Simulation summary

DFT-r2SCAN run on CdTe, Ag_Cd–H_i, charge 0, atom: Ag with 1 H at 2.06 Å and 3 Te at 2.72 Å, part of the defect finished: Bader charge of Ag (ground state) = 0.13 e